Calculated properties

Task: estimate the WC result for the (110) facet of pyrite-type magnesium ditelluride (thickness t = 12.4 Å) (remark: doubtful: it includes the strain energy of another functional's geometry).
Answer: surface energy 0.5 J/m²

Q: What does r2SCAN give for the (11-20) facet of CoFeMn<sub>2</sub> in R3m (thickness t = 7.3 Å)?
A: The surface energy is 2.0 J/m².